Crystal & Symmetry & Case & Method & Remark & Formation energy for E_F in the middle of the band gap [eV] \\
\hline
La1 O12 Y7 & C2/c, monoclinic & oxygen vacancy (V_O), Wyckoff site 8f, x = 0.13, y = 0.36, z = 0.03, optimal growth conditions for forming this defect & r²SCAN with HSE06 band edges & - & -0.83 \\
Ca2AgBiS4 & Fmm2 & Ca on Ag's site, in the growth that favours it most & r²SCAN with HSE06 band edges & - & -0.09 \\
Ni3 S8 Ta2 & Pbam, orthorhombic & tungsten-for-tantalum substitution (W_Ta), in the growth limit that most favours this defect & r²SCAN with HSE06 band edges & further charges may be stable & 0.28 \\
Ag1 Ba1 F1 S1 & P4/nmm, tetragonal & fluorine on the sulfur site (F_S), in the growth limit that most favours this defect & r²SCAN with HSE06 band edges & further charges may be stable & 1.72 \\
SrCuSb & P63/mmc & Sb vacancy, in the growth that favours it most & r²SCAN+rVV10 with HSE06 band edges & further charges may be stable & 3.27 \\
rock-salt PbSe & Fm-3m & interstitial H, in the growth that favours it most & r²SCAN+rVV10 with HSE06 band edges & further charges may be stable & 1.71 \\
O2 Rb1 Sm1 & R-3m, rhombohedral & nitrogen-for-oxygen substitution (N_O), in the growth limit that most favours this defect & r²SCAN with HSE06 band edges & - & 2.21 \\
ordered PbZr0.2Ti0.8O3 & Cmm2, orthorhombic & titanium vacancy (V_Ti), Wyckoff position 4e (0, 0.3, 0.45), at the chemical potential limit most favorable to the defect & r²SCAN with HSE06 band edges & further charges may be stable & 0.68 \\